Calculated properties

Crystal & Space group & Case & Method & Remark & Result \\
\hline
GaAlNP & Pmm2 & Si-on-P substitution, 1 of 8 replaced & MACE-MPA-0 (machine-learned potential) & doubtful: it relaxed to a cell whose proportions differ from the given one's by over 8% & substitution energy E$_{sub}$ 1.59 eV \\
GaAlPSb & R3m & - & PET-OMat-S (machine-learned potential) & - & elastic stiffness coefficient c$_{44}$ 27.55 GPa; VRH Poisson's ratio 0.257; empirically estimated Vickers hardness 5.094 GPa; polycrystalline longitudinal sound velocity 5.000 km/s; polycrystalline transverse sound velocity 2.860 km/s; Debye temperature from elastic wave velocities 323.1 K \\
WMo2Si6 & C222 & (001) surface, 19.9 Å film & RPBE & - & work function Φ 4.22 eV \\
bismuth sulfide & R$\bar{3}$m & nanosheet, 3 monolayers & PET-OMAD-S+D3(BJ) (machine-learned potential) & - & cleaving energy 0.57 J/m2 \\